uncharged aqueous species [B(C₂O₄)(OH)(H₂O)], tetrahedral, singlet, ligand bound by 2 carboxyl O; ligand, in any protonation state: oxalate
functional: B3LYP-D4/C-PCM with no outer waters
harmonic wavenumber of the highest-frequency mode: 3811 1/cm

aqueous-phase [Fe(C₅H₅N)(H₂O)₅]3+, octahedral, sextet, ligand bound by 1 ring N; ligand, in any protonation state: pyridine
functional: B3LYP-D4/C-PCM with no outer waters
harmonic wavenumber of the highest-frequency mode: 3801 1/cm

uncharged aqueous species [Hf(CO₃)(OH)₂(H₂O)₃], pentagonal bipyramidal, singlet, ligand bound by 2 O; ligand, in any protonation state: carbonate
functional: B3LYP-D4/C-PCM with no outer waters
harmonic wavenumber of the highest-frequency mode: 3864 1/cm

aqueous [Ru(NH2OH)(OH)(H2O)4]²⁺, octahedral, doublet, ligand bound by 1 amine N, protonated at O on N; ligand, in any protonation state: hydroxylamine
functional: B3LYP-D4/C-PCM with no outer waters
harmonic wavenumber of the highest-frequency mode: 3802 1/cm

[In(C₆H₈N₃O₂)(H₂O)₃]2+ cation in aqueous media, octahedral, singlet, ligand bound by 1 amine N, 1 carboxyl O and 1 ring N, protonated at ring N; ligand, in any protonation state: L-histidinate
functional: B3LYP-D4/C-PCM with no outer waters
harmonic wavenumber of the highest-frequency mode: 3795 1/cm

[Cu(C₂H₈N₂)(OH)(H₂O)₂]+ in aqueous media, square pyramidal, doublet, ligand bound by 2 amine N; ligand, in any protonation state: ethylenediamine
functional: B3LYP-D4/C-PCM with no outer waters
harmonic wavenumber of the highest-frequency mode: 3843 1/cm

uncharged aqueous species [WO(O₂)₂(H₂O)₂], distorted pentagonal bipyramidal, singlet, ligand bound by 4 O; ligand, in any protonation state: peroxide
functional: B3LYP-D4/C-PCM with no outer waters
harmonic wavenumber of the highest-frequency mode: 3823 1/cm

[In(HO₂)(OH)(H₂O)₄]+ in aqueous media, octahedral, singlet, ligand bound by 1 O, protonated at O; ligand, in any protonation state: peroxide
functional: B3LYP-D4/C-PCM with no outer waters
harmonic wavenumber of the highest-frequency mode: 3812 1/cm